Calculated properties

P3121 BaZnO2(10-10) on Cmcm BaZnOS(110), fit 2
functional: r2SCAN+rVV10
interfacial work of separation: 1.96 J/m2
minimum interfacial distance: 1.94 angstrom
interfacial dipole: -2.37 eV

film of YGa2 (10-11) on BaAl2Te4 (100)
functional: r2SCAN+rVV10
remark: this method failed a lab check: work of separation
interfacial work of separation: 0.569 J/m2

film of Cu (100) on SrTe (100)
functional: r2SCAN+rVV10
remark: this method failed a lab check: work of separation
interfacial work of separation: 1.02 J/m2

film of Al (110) on GaP (110)
functional: r2SCAN+rVV10
remark: this method failed a lab check: work of separation
interfacial work of separation: 1.24 J/m2